crystal	space group	case	functional	remark	result
rhombohedral TaNb$_{3}$W$_{3}$Mo	R3m, no. 160	neutral Mo$_{Nb}$ (next to 6 Nb and 2 W), simulation box of 32 atoms	WC	-	density of states within about 0.4 eV of the Fermi level 0.669 states/eV per atom
NiFe	-	(110) film, about 10 Å thick ({110} on the underlying cubic axes), with Co for the outermost Fe	DFT-r2SCAN	-	density of states within about 0.2 eV of the Fermi level 0.735 states/eV per atom; spin polarisation near the Fermi level -67.14 %; largest spin moment on one atom 3.037 μB
monoclinic La$_{4}$Ni$_{3}$PdZn$_{2}$	Cm, no. 8	-	MACE-MPA-0 (machine-learned potential)	-	bulk modulus 63 GPa
tetragonal Ti$_{4}$Pt$_{4}$GeSi$_{3}$	I$\bar{4}$2m, no. 121	Pb$_{Si}$ (site 2 of 2), substituted fraction x = 1/6	DFT-r2SCAN	-	computed widest gap near the Fermi level 1.038 eV; computed gap between filled and empty levels 1.038 eV
tetragonal Zr$_{2}$NbPt$_{9}$	P4/mmm, no. 123	neutral Nb$_{Pt}$ (site 4 of 4), simulation box of 24 atoms	DFT-r2SCAN	-	mean outward shift of the defect site's first shell of neighbours -0.001 Å; largest shift of a host atom 0.049 Å
tetragonal Sr$_{2}$Mg$_{4}$InGa$_{3}$	P$\bar{4}$m2, no. 115	neutral Mg$_{Ga}$ (5-fold site), 30-atom supercell, elemental reference states	PET-OMAD-S (machine-learned potential)	-	defect formation energy 1.11 eV
tetragonal CuAgZnSiS$_{4}$	I$\bar{4}$, no. 82	-	DFT (LDA)	doubtful: it includes the strain energy of another functional's geometry	energy of mixing from Cu2ZnSiS4 and Ag2ZnSiS4 in the I-4 structure -0.916 meV/atom
BiTaO4	P-1	Ru substituting for Bi (site 2 of 2), 1 in 4	DFT-r2SCAN	-	net spin moment of the cell 3 μB; largest spin moment on one atom 1.908 μB